zinc-blende ZnS
functional: r²SCAN
calculated smallest valence-to-conduction band separation at the same k-point: 2.67 eV
measured: band gap 3.8 eV (cubic, single crystal)